Crystal  Theory  Remark  Conduction band offset (Hf0.7Si0.3O2 relative to InGaAs2) [eV]  Valence band offset (InGaAs2 relative to Hf0.7Si0.3O2) [eV]
amorphous Hf0.7Si0.3O2 on InGaAs2  r2SCAN with hybrid band edges  a learned potential made the glass; this method failed its lab check  3.303  3.077